Computed values

amorphous Si3N4 with 4.3 NH2 and 4.3 NH per nm², reaction [C11H19O2]* + Hf(NMe2)4 → NMe2* + [C11H19O2]Hf(NMe2)3 (Hf(NMe2)4 = tetrakis(dimethylamido)hafnium) at a full inhibitor layer of 2,2,6,6-tetramethyl-3,5-heptanedione (enol) (bound by Hthd + NH2* → C11H19O2* + NH3; 1.7 per nm²), 1.16 nm² cell, gas at 10 Pa / transition-state theory on HSE06-D3(BJ)//r²SCAN+rVV10 (remark: not checked against measurements; from a constrained structure, not a true saddle; its edge-sharing tetrahedra may be unusually reactive; one patch of a glass that a learned potential made; the final products' energy is unknown; the slab has a lower form; with estimated vibrations) / lg(r_net / s⁻¹) per site, competing pathways excluded, T = 150 °C: -86.0 / lg(r_net / s⁻¹) per site, competing pathways excluded, T = 250 °C: -70.8 / lg(r_net / s⁻¹) per site, competing pathways excluded, T = 350 °C: -60.5
bare ruthenium(0001), reaction [C6H5N]H* + Ru(EtCp)(NC4H4) → [C6H5N]Ru(NC4H4)* + EtCpH (Ru(EtCp)(NC4H4) = (ethylcyclopentadienyl)(pyrrolyl)ruthenium) at a full inhibitor layer of aniline (bound by aniline → C6H6N* + ½ H2; 1.9 per nm²), 1.57 nm² cell, gas at 10 Pa / transition-state theory on optB88-vdW//r²SCAN+rVV10 (remark: not checked against measurements; a higher saddle may lie on the way; other bonds change too; with estimated vibrations) / lg(r_net / s⁻¹) per site, competing pathways excluded, T = 150 °C: -8.9 / lg(r_net / s⁻¹) per site, competing pathways excluded, T = 250 °C: -4.7 / lg(r_net / s⁻¹) per site, competing pathways excluded, T = 350 °C: -1.9
bare tungsten(110), reaction HfCpCl3 → Hf(C5H5)Cl2* + Cl* (HfCpCl3 = trichloro(cyclopentadienyl)hafnium) at a full inhibitor layer of acetic acid (bound by AcOH → C2H3O2* + ½ H2; 7.4 per nm²), 1.48 nm² cell, gas at 10 Pa / transition-state theory on r²SCAN+rVV10 (remark: not checked against measurements; the inhibitors move aside, over an unknown barrier; the product can fall back, so it assumes a further step that takes 1 s; with estimated vibrations) / lg(r_net / s⁻¹) per site, competing pathways excluded, T = 150 °C: -28.5 / lg(r_net / s⁻¹) per site, competing pathways excluded, T = 250 °C: -25.9 / lg(r_net / s⁻¹) per site, competing pathways excluded, T = 350 °C: -24.1
amorphous HfO2 with 6.7 OH/nm², reaction Ru(tmm)(CO)3 → Ru(tmm)(CO)2* + CO (Ru(tmm)(CO)3 = tricarbonyl(trimethylenemethane)ruthenium) at a full inhibitor layer of trimethoxy(propyl)silane (bound by Si(nPr)(OMe)3 + H* → SiC5H13O2* + CH4O; 2.5 per nm²), less one molecule per cell,, 1.19 nm² cell, gas at 10 Pa / transition-state theory on r²SCAN+rVV10 (remark: not checked against measurements; one patch of a glass that a learned potential made; with estimated vibrations) / lg(r_net / s⁻¹) per site, competing pathways excluded, T = 150 °C: -17.1 / lg(r_net / s⁻¹) per site, competing pathways excluded, T = 250 °C: -13.9 / lg(r_net / s⁻¹) per site, competing pathways excluded, T = 350 °C: -11.8
bare molybdenum(110), reaction MoO2(acac)2 → MoO(acac)2* + O* (MoO2(acac)2 = bis(acetylacetonato)dioxomolybdenum), 1.54 nm² cell, gas at 10 Pa / transition-state theory on r²SCAN+rVV10 (remark: this method missed its lab check on sticking probabilities; a higher saddle may lie on the way; a lower path may exist; a structure isn't fully relaxed; an unconfirmed saddle; other bonds change too; the adsorbed molecule has a nearly broken bond; with estimated vibrations) / lg(r_net / s⁻¹) per site, competing pathways excluded, T = 150 °C: 4.2 / lg(r_net / s⁻¹) per site, competing pathways excluded, T = 250 °C: 4.1 / lg(r_net / s⁻¹) per site, competing pathways excluded, T = 350 °C: 4.1 / lg(r_net / s⁻¹) per site, competing pathways excluded, T = 450 °C: 4.0
amorphous SiO2 with 4.1 OH per nm², reaction O-H* + CoCp2 → O-Co(C5H5)* + CpH (CoCp2 = bis(cyclopentadienyl)cobalt) at a full inhibitor layer of bis(dimethylamino)dimethylsilane (bound by SiMe2(NMe2)2 + H* → SiC4H12N* + C2H7N; 2.1 per nm²), 1.45 nm² cell, gas at 10 Pa / transition-state theory on HSE06-D3(BJ)//r²SCAN+rVV10 (remark: not checked against measurements; its electronic state is in doubt; one patch of a glass that a learned potential made; the slab has a lower form; with estimated vibrations) / lg(r_net / s⁻¹) per site, competing pathways excluded, T = 150 °C: -24.2 / lg(r_net / s⁻¹) per site, competing pathways excluded, T = 250 °C: -19.8 / lg(r_net / s⁻¹) per site, competing pathways excluded, T = 350 °C: -16.7
bare TiN(100) surface, reaction [C6H5S]* + Ru(EtCp)2 → EtCp* + [C6H5S]Ru(EtCp) (Ru(EtCp)2 = bis(ethylcyclopentadienyl)ruthenium) at a full inhibitor layer of benzenethiol (bound by PhSH → C6H5S* + ½ H2; 2.8 per nm²), less one molecule per cell,, 1.78 nm² cell, gas at 10 Pa / transition-state theory on rev-vdW-DF2//r²SCAN+rVV10 (remark: not checked against measurements; a lower path may exist; from a constrained structure, not a true saddle; its electronic state is in doubt; with estimated vibrations) / lg(r_net / s⁻¹) per site, competing pathways excluded, T = 150 °C: -30.6 / lg(r_net / s⁻¹) per site, competing pathways excluded, T = 250 °C: -24.2 / lg(r_net / s⁻¹) per site, competing pathways excluded, T = 350 °C: -19.8
amorphous Al2O3 with 7.2 OH per nm², reaction Mo(cht)(CO)3 → Mo(cht)(CO)2* + CO (Mo(cht)(CO)3 = tricarbonyl(cycloheptatriene)molybdenum) at a full inhibitor layer of aniline (bound by aniline + OH* → C6H6N* + H2O; 4.5 per nm²), 1.11 nm² cell, gas at 10 Pa / transition-state theory on optB88-vdW//r²SCAN+rVV10 (remark: not checked against measurements; a structure isn't fully relaxed; from a constrained structure, not a true saddle; one patch of a glass that a learned potential made; other bonds change too; the final products' energy is unknown; the slab has a lower form; with estimated vibrations) / lg(r_net / s⁻¹) per site, competing pathways excluded, T = 150 °C: -100.1 / lg(r_net / s⁻¹) per site, competing pathways excluded, T = 250 °C: -81.4 / lg(r_net / s⁻¹) per site, competing pathways excluded, T = 350 °C: -68.7
bare copper(111), reaction AlMe2(OiPr) → C5H12AlO* + H* (by C-H scission; AlMe2(OiPr) = isopropoxodimethylaluminium) at a full inhibitor layer of acetic acid (bound by AcOH → C2H3O2* + ½ H2; 6.7 per nm²), less one molecule per cell,, 1.48 nm² cell, gas at 10 Pa / transition-state theory on rev-vdW-DF2//r²SCAN+rVV10 (remark: not checked against measurements; assumes that the H is carried off; the inhibitors move aside, over an unknown barrier; with estimated vibrations) / lg(r_net / s⁻¹) per site, competing pathways excluded, T = 150 °C: -7.4 / lg(r_net / s⁻¹) per site, competing pathways excluded, T = 250 °C: -6.3 / lg(r_net / s⁻¹) per site, competing pathways excluded, T = 350 °C: -5.5
hydroxylated monoclinic ZrO2(-111), with 4.5 bridging OH per nm², reaction O-H* + MoO2Cl2 → O-MoO2Cl* + HCl at a full inhibitor layer of butylphosphonic acid (bound by BuPO3H2 + OH* → PC4H10O3* + H2O; 4.5 per nm²), 1.33 nm² cell, gas at 10 Pa / transition-state theory on r²SCAN+rVV10 (remark: not checked against measurements; from a constrained structure, not a true saddle; the final products' energy is unknown; the reference layer relaxed to a lower form; with estimated vibrations) / lg(r_net / s⁻¹) per site, competing pathways excluded, T = 250 °C: -29.9 / lg(r_net / s⁻¹) per site, competing pathways excluded, T = 400 °C: -23.6 / lg(r_net / s⁻¹) per site, competing pathways excluded, T = 550 °C: -19.6
amorphous Ta2O5 with 4.7 OH/nm², reaction [C4H9S]* + Hf(NMe2)4 → NMe2* + [C4H9S]Hf(NMe2)3 (Hf(NMe2)4 = tetrakis(dimethylamido)hafnium) at a full inhibitor layer of butanethiol (bound by BuSH + OH* → C4H9S* + H2O; 3.1 per nm²), less one molecule per cell,, 1.27 nm² cell, gas at 10 Pa / transition-state theory on ωB97M-V//r²SCAN+rVV10 (remark: not checked against measurements; no saddle was found; one patch of a glass that a learned potential made; the products lie above the transition state; the slab has a lower form; with estimated vibrations) / lg(r_net / s⁻¹) per site, competing pathways excluded, T = 150 °C: 4.1 / lg(r_net / s⁻¹) per site, competing pathways excluded, T = 250 °C: 4.1 / lg(r_net / s⁻¹) per site, competing pathways excluded, T = 350 °C: 4.0